Simulation summary

We ran HSE on a complex of fluorine substituting for oxygen and sulfur substituting for oxygen in alpha-quartz SiO2 [P3221, No. 154] (total magnetic moment 1 μB for q = 0 and 0 μB for q = -1, metastable configuration at q = 0) (remark: it has rearranged away from the named sites; one charge is never the lowest (negative U); other motions may carry the capture; the carrier moves to other atoms on the way, and a lower barrier may exist; one vibration describes it poorly; such barriers missed their lab check, and real ones can be far lower) and found that its Marcus-theory energy barrier to hole capture, initial charge -1 is 0.31 eV.
When Si on Ga's site next to a vacancy of Ga in wurtzite GaN [P63mc] (net spin 2 μB at charge 0 and 1 μB at charge -1) is calculated with DD-r²SCAN (remark: the spin is unsure; such barriers missed their lab check, and real ones can be far lower), the nonradiative electron capture barrier in the Marcus approximation, charge state 0 before capture is 0.68 eV and the Marcus-theory energy barrier to hole capture, initial charge -1 is 0.55 eV.
When a complex of phosphorus substituting for silicon and a silicon vacancy in 4H-SiC [P63mc, No. 186] (h and k Si sites, moment 3 μB for q = 0 and 2 μB for q = -1, metastable structure for q = -1) is calculated with HISS (remark: the spin is unsure; the carrier moves to other atoms on the way, and a lower barrier may exist; such barriers missed their lab check, and real ones can be far lower), the nonradiative electron capture barrier in the Marcus approximation, charge state 0 before capture is 0.78 eV.
When a complex of tungsten substituting for hafnium and an oxygen vacancy in monoclinic HfO2 (on O bonded to 3 Hf at 2.08 Å on average, magnetization 2 μB per cell at charge 0 and 3 μB per cell at charge -1, not the lowest-energy form at charge 0) is calculated with r²SCAN (remark: the host also self-traps holes; such barriers missed their lab check, and real ones can be far lower), the Marcus-theory energy barrier to hole capture, initial charge -1 is 1.84 eV.